Calculated properties

* SrAg2MnV2O8 (space group C2/c): r2SCAN+U distance to the convex hull 23 meV/atom, volumetric mass density 5.18 g/cm³
* PaP2 (protactinium diphosphide) (space group P4/nmm), (0 0 1) surface, P termination above Pa: DFT-r2SCAN surface energy σ 0.80 J/m²
* Ca2LaNbO6 (space group Pc), point defect Mg_{La}: DFT-HSE06 (remark: further charges may be stable) E(+1/−1) - E_VBM 0.90 eV, E_CBM - E(+1/−1) 4.20 eV
* α-germanium telluride, (11-20) surface, a half-occupied layer of GeTe termination above GeTe, from the bulk band edges: DFT-HSE06 EA 3.92 eV [experiment: GeTe (R3m): electron affinity 4.2 eV (2e+20 carriers per cm³, from Al-Al2O3-GeTe junction, tunnelling)]
* Ba2TiSi2O8 (space group P4bm), interstitial H: r2SCAN with HSE06 band edges E(+1/−1) - E_VBM 4.23 eV, E_CBM - E(+1/−1) 1.62 eV
* K2Mo2O7 (potassium dimolybdate) (space group P-1), (1 0 0) surface, O termination above O and O: DFT-r2SCAN out-of-plane displacement of outer oxygen atoms (positive away from the slab centre) 0.13 Å
* orthorhombic lanthanum disulfide, point defect O_{S}, position 8d, fractional coordinates 0.13, 0.57, 0.24, growth limit with the lowest E_form for this defect: r2SCAN with HSE06 band edges midgap formation energy 1.31 eV
* BaSr5O6 (space group C2/m), (1 1 1) surface, Sr2O2 termination above BaSrO2: DFT-r2SCAN occupied surface-state level above the bulk VBM 0.22 eV, bulk CBM minus lowest unoccupied surface-state energy 0.60 eV, mean of the two principal surface stresses (tension positive) 0.6 N/m